Within r2SCAN, GdCu2In in Fm-3m is found to have a largest atom-resolved magnetic moment of 7.08 μB, a spontaneous magnetization of 0.00 T, an unsigned degree of spin polarisation at EF of 0.00 % and a min(E_non-FM) − EFM of -15 meV per magnetic atom.
Within r2SCAN+U, Bi2Fe2Al2O9 in Pbam is found to have a largest atom-resolved magnetic moment of 3.97 μB, a spontaneous magnetization of 0.00 T and a min(E_non-FM) − EFM of -15 meV per magnetic atom.